Calculated properties

LDA gives B2NP [P3m1] a formation energy of -0.4 eV per atom.
PBE gives BaHfO2 [R3m] (remark: doubtful: it includes the strain energy of another functional's geometry) a formation energy of -2.3 eV per atom.
SevenNet-0 (machine-learned potential) gives AsIn6P5 [P-4m2] a formation energy of -0.2 eV per atom.
SevenNet-l3i5 (machine-learned potential) gives Hg2Mn4Se5Te [P3m1] a formation energy of -0.3 eV per atom.
r²SCAN+SOC predicts that ordered Sn0.5Ge0.5 [Imm2] (remark: doubtful: it includes the strain energy of another functional's geometry) has a formation energy of 0.1 eV per atom.
r2SCAN gives CuNi [Pm-3m] (remark: doubtful: it includes the strain energy of another functional's geometry) a formation energy of 0.1 eV per atom.
SevenNet-0 (machine-learned potential) gives Al6CoNi2 [P-3m1] a formation energy of -0.5 eV per atom.
WC gives HfTaGe2 [P4/mmm] a formation energy of -0.3 eV per atom.
MACE-MPA-0 (machine-learned potential) predicts that Ta8C3N5 [Pmmm] (Pmmm order with 58% unlike pairs) has a formation energy of -0.8 eV per atom.
r2SCAN predicts that N3NbTa2 [Imm2] (Imm2 ordering, 50% unlike pairs) (remark: doubtful: it includes the strain energy of another functional's geometry) has a formation energy of -1.3 eV per atom.
PET-OMat-S (machine-learned potential) predicts that Ag3Bi2Ca3P [P-6] has a formation energy of -0.6 eV per atom.
SevenNet-0 (machine-learned potential) predicts that PdNiGe2 [P21/c] has a formation energy of -0.3 eV per atom.
MACE-MPA-0 (machine-learned potential) gives Pb2RuNbO6 [P4/mbm] a formation energy of -1.7 eV per atom.
vdW-DF predicts that In3AlB2N6 [Amm2] (remark: doubtful: it includes the strain energy of another functional's geometry) has a formation energy of -0.1 eV per atom.
PET-MAD-S 1.6 (machine-learned potential) gives ordered CdS0.25Te0.75 [P-4m2] a formation energy of -0.6 eV per atom.
RPBE gives C3Ta2W [P-3m1] (remark: doubtful: it includes the strain energy of another functional's geometry) a formation energy of -0.4 eV per atom.
r2SCAN gives ordered Pt3Sb0.5As0.5 [I4mm] (remark: doubtful: it includes the strain energy of another functional's geometry) a formation energy of -0.1 eV per atom.
LDA predicts that CuGeO2 [P4/nmm] (remark: doubtful: it includes the strain energy of another functional's geometry) has a formation energy of -0.9 eV per atom.
PBEsol predicts that Ag2NiSn [Pmm2] has a formation energy of 0.0 eV per atom.
revPBE predicts that ReSTe [F-43m] (remark: doubtful: it includes the strain energy of another functional's geometry) has a formation energy of -0.3 eV per atom.
PET-OMat-S (machine-learned potential) predicts that Co2NbRu [Pmm2] has a formation energy of -0.1 eV per atom.
PBE predicts that C6Cr2Ta3Ti [P3] has a formation energy of 0.0 eV per atom.
PBE+D3 gives LiLaSn2O6 [P4/mmm] (remark: doubtful: it includes the strain energy of another functional's geometry) a formation energy of -2.0 eV per atom.
WC gives Ge2MnZn2 [Imm2] (remark: doubtful: it includes the strain energy of another functional's geometry) a formation energy of 0.2 eV per atom.